Computed values

Ta-Ir-Cu-Al compound TaIrCuAl (space group F-43m, no. 216); HSE06; calculated Eg 0.8 eV
SrMgPtGe2 (space group I-4m2), +2.25% biaxial strain in the (001) plane, other dimensions held; r2SCAN+D3(BJ)-ATM; calculated Eg 0.0 eV